Crystal; Symmetry; System; Functional; Remark; Result; observed
Li2ClF(110); P4/mmm; 16.5 Å thick; r²SCAN+D3(BJ); -; surface formation energy -0.10 J m⁻²; -
K3ClI2; P-3m1; -; r²SCAN; -; "unit cell dimension a 4.817 Å; c-axis length 11.86 Å"; -
monoclinic InSe; -; ultrathin sheet, number of layers: 3; LDA; -; calculated minimum direct band gap 1.370 eV; bulk InSe (hexagonal layered): smallest direct gap 1.4 eV
Zr4H7O; P-43m; -; PBE; -; formation energy -0.90 eV atom⁻¹; -
ordered CsBr0.5Cl0.5; P4/mmm; -; PBEsol; -; mean atomic volume 36.0 Å3/atom; -
TiMoSi2; Pmn21; -; SevenNet-l3i5 (machine-learned potential); -; B0 170 GPa; -
ordered Mg0.25Zn0.75O; Pm-3m; neutral magnesium-on-zinc antisite defect, 32-site supercell, all Δμ = 0 relative to the elemental phases; PBE; -; formation energy E_f -2.83 eV; -
Co2Pd; P-3m1; gallium on the cobalt site, -1% biaxial strain in the (0001) plane (cubic {111}), 12.5% Ga substitution; PBEsol; -; "DOS near EF (about ±0.4 eV) 1.093 states/eV per atom; spin polarization near the Fermi level -57.55 %; cell spin magnetic moment 11.82 Bohr magnetons; maximum spin magnetic moment on a single atom 1.666 Bohr magnetons"; -
Ni3Sn-type Ti3In; -; -; r²SCAN; doubtful: it includes the strain energy of another functional's geometry; formation energy -0.18 eV atom⁻¹; -
InTe; R3m; ultrathin sheet, 1 layer thick; PBE+D3(BJ); -; formation energy -0.19 eV atom⁻¹; -
HfO2(001); Pbca; 5.1 Å thick; r²SCAN; -; conduction band minimum below the vacuum level 3.88 eV; HfO2 (phase not stated): electron affinity 2.7 eV
AlBN2(11-20); P3m1; 7.1 Å thick; PBEsol+D3(BJ); -; ionization potential 5.02 eV; -
ordered Zn0.75Cd0.25O; P-43m; -; r²SCAN; -; conduction-band effective mass 0.13 m_e; -
ordered Hf0.25Ti0.75Si2; C222; neutral titanium vacancy defect (site 2 of 2), 36-site supercell, all Δμ = 0 relative to the elemental phases; r²SCAN; -; formation energy E_f 4.13 eV; -
spinel CdIn2O4; -; neutral indium vacancy defect, supercell size: 28 atoms; PBEsol; -; "cell spin magnetic moment 3 Bohr magnetons; maximum spin magnetic moment on a single atom 0.276 Bohr magnetons"; -
Ag2GeS3; Cmc21; -; r²SCAN; doubtful: it includes the strain energy of another functional's geometry; formation energy -0.29 eV atom⁻¹; formation enthalpy -198 kJ/mol (298 K, EMF)
Cs3HF2(001); Immm; 19.2 Å thick; PBEsol; -; conduction band minimum below the vacuum level 0.67 eV; -
tetragonal LaVO4; I41/amd; (110) surface, 10.5 Å film; LDA; -; conduction band minimum below the vacuum level 4.57 eV; -
CuPt(110); P4/mmm; 5.9 Å thick; PBEsol; -; DOS near EF (about ±0.2 eV) 1.045 states/eV per atom; -
BaReO3; R-3m; (111) biaxial strain ε∥ = +1.5%, ordered-cell indexing; PBE; -; "unit cell dimension a 5.809 Å; c-axis length 6.926 Å"; -
GaB5As6; Pmm2; neutral B vacancy (site 3 of 3), 24-atom cell, from the pure elements; r²SCAN+D3(BJ); doubtful: it includes the strain energy of another functional's geometry; formation energy E_f 2.41 eV; -
NiAs-type IrSn(10-10); -; 10.4 Å thick; r²SCAN; -; calculated band gap 0.00 eV; -
Si2GeC; Cm; -; PET-MAD-S 1.6 (machine-learned potential); -; mean atomic volume 15.0 Å3/atom; -
PtNiCuAl3; I4/mmm; -; PBEsol; -; DOS near EF (about ±0.4 eV) 0.271 states/eV per atom; -